Simulation summary

Formula	Symmetry	Theory	Result
Ti5GaAs2	I4/mcm	r²SCAN	Ti 3d PDOS at EF (states/eV/Ti atom) 0.75; Ga 4s PDOS at EF (states/eV/Ga atom) 0.005; Ga 4p PDOS at EF (states/eV/Ga atom) 0.098; As 4s PDOS at EF (states/eV/As atom) 0.005; As 4p PDOS at EF (states/eV/As atom) 0.041
orthorhombic Pt6Cu5Ga	Immm	r²SCAN	Pt 5d PDOS at EF (states/eV/Pt atom) 0.40; Cu 3d PDOS at EF (states/eV/Cu atom) 0.23; Ga 4s PDOS at EF (states/eV/Ga atom) 0.077; Ga 4p PDOS at EF (states/eV/Ga atom) 0.20
tetragonal NiBi4	P4/nbm	r²SCAN+rVV10	Ni 3d PDOS at EF (states/eV/Ni atom) 0.55; Bi 6s PDOS at EF (states/eV/Bi atom) 0.042; Bi 6p PDOS at EF (states/eV/Bi atom) 0.41
orthorhombic Ti3CBi	Cmcm	r²SCAN	Ti 3d PDOS at EF (states/eV/Ti atom) 0.85; C 2p PDOS at EF (states/eV/C atom) 0.030; Bi 6s PDOS at EF (states/eV/Bi atom) 0.008; Bi 6p PDOS at EF (states/eV/Bi atom) 0.16
monoclinic Ca2Pd3Ga9	C2/c	r²SCAN	Ca 3d PDOS at EF (states/eV/Ca atom) 0.18; Pd 4d PDOS at EF (states/eV/Pd atom) 0.083; Ga 4s PDOS at EF (states/eV/Ga atom) 0.031; Ga 4p PDOS at EF (states/eV/Ga atom) 0.13
cubic Ca4Ir6O19	I23	r²SCAN	Ca 3d PDOS at EF (states/eV/Ca atom) 0.021; Ir 5d PDOS at EF (states/eV/Ir atom) 0.51; O 2p PDOS at EF (states/eV/O atom) 0.12
monoclinic Co2Te3Se	C2/m	r²SCAN+rVV10	Co 3d PDOS at EF (states/eV/Co atom) 0.59; Te 5s PDOS at EF (states/eV/Te atom) 0.014; Te 5p PDOS at EF (states/eV/Te atom) 0.40; Se 4p PDOS at EF (states/eV/Se atom) 0.43
tetragonal Li4Au2InAl	P-4m2	r²SCAN	Au 5d PDOS at EF (states/eV/Au atom) 0.089; In 5s PDOS at EF (states/eV/In atom) 0.056; In 5p PDOS at EF (states/eV/In atom) 0.78; Al 3p PDOS at EF (states/eV/Al atom) 0.72
HfNbSn	I4/mmm	r²SCAN	Hf 5d PDOS at EF (states/eV/Hf atom) 0.53; Nb 4d PDOS at EF (states/eV/Nb atom) 0.55; Sn 5s PDOS at EF (states/eV/Sn atom) 0.004; Sn 5p PDOS at EF (states/eV/Sn atom) 0.11
La5TeS4	Immm	r²SCAN+rVV10	La 5d PDOS at EF (states/eV/La atom) 0.80; La 4f PDOS at EF (states/eV/La atom) 0.20; Te 5s PDOS at EF (states/eV/Te atom) 0.003; Te 5p PDOS at EF (states/eV/Te atom) 0.072; S 3p PDOS at EF (states/eV/S atom) 0.064
orthorhombic Mg6InGa2	Immm	r²SCAN	In 5s PDOS at EF (states/eV/In atom) 0.079; In 5p PDOS at EF (states/eV/In atom) 0.43; Ga 4s PDOS at EF (states/eV/Ga atom) 0.064; Ga 4p PDOS at EF (states/eV/Ga atom) 0.55
Sc4Ag3Zn	P4/mmm	r²SCAN	Sc 3d PDOS at EF (states/eV/Sc atom) 0.90; Ag 4d PDOS at EF (states/eV/Ag atom) 0.057; Zn 3d PDOS at EF (states/eV/Zn atom) 0.017
hexagonal Ca5Rh19P12	P-62m	r²SCAN	Ca 3d PDOS at EF (states/eV/Ca atom) 0.30; Rh 4d PDOS at EF (states/eV/Rh atom) 0.77; P 3p PDOS at EF (states/eV/P atom) 0.31
Ti6N	P-31m	r²SCAN	Ti 3d PDOS at EF (states/eV/Ti atom) 0.81; N 2p PDOS at EF (states/eV/N atom) 0.047
orthorhombic Ta4Mn3Fe	Pmmm	r²SCAN	Ta 5d PDOS at EF (states/eV/Ta atom) 0.37; Mn 3d PDOS at EF (states/eV/Mn atom) 0.29; Fe 3d PDOS at EF (states/eV/Fe atom) 0.97
tetragonal Ba2IrPdGe	P4/nmm	r²SCAN	Ba 5d PDOS at EF (states/eV/Ba atom) 0.44; Ir 5d PDOS at EF (states/eV/Ir atom) 0.19; Pd 4d PDOS at EF (states/eV/Pd atom) 0.030; Ge 4s PDOS at EF (states/eV/Ge atom) 0.016; Ge 4p PDOS at EF (states/eV/Ge atom) 0.15